Task: estimate the r²SCAN result for AlEuF₅ [Immm, #71].
Answer: magnetic moment per atom 1.00 μB/atom

Q: What does r2SCAN+U+rVV10 give for CoYRbCl₆ [C2, #5]?
A: The magnetic moment per atom is 0.33 μB/atom.

Task: estimate the r2SCAN+U result for V₂NaO₅ [Pmn2₁, #31].
Answer: magnetic moment per atom 0.00 μB/atom

Task: estimate the r²SCAN result for Co₃ScP₂ [C2/m, #12].
Answer: magnetic moment per atom 0.01 μB/atom

Q: What does r²SCAN give for Pa₂S₃ [Pnma, #62]?
A: The magnetic moment per atom is 0.00 μB/atom.

Task: estimate the r2SCAN+U result for V₂CrRb₃O₈ [P3̄m1, #164].
Answer: magnetic moment per atom 0.00 μB/atom

Task: estimate the r²SCAN result for CoMgLa [P1̄, #2].
Answer: magnetic moment per atom 0.35 μB/atom

Task: estimate the r2SCAN+rVV10 result for MnP₂S₆ [C2, #5].
Answer: magnetic moment per atom 0.00 μB/atom

Q: What does r²SCAN give for perovskite-type Ta₂CuO₆ [Pmmm, #47]?
A: The magnetic moment per atom is 0.00 μB/atom.

Q: What does r2SCAN+U+rVV10 give for PdFe₂CsCl₈ [C2/m, #12]?
A: The magnetic moment per atom is 0.00 μB/atom.

Q: What does r²SCAN give for La6AuZn2 [Fmmm]?
A: The magnetic moment per atom is 0.37 μB/atom.

Q: What does r2SCAN+U give for RuCoBaO₅ [P1̄, #2]?
A: The magnetic moment per atom is 0.12 μB/atom.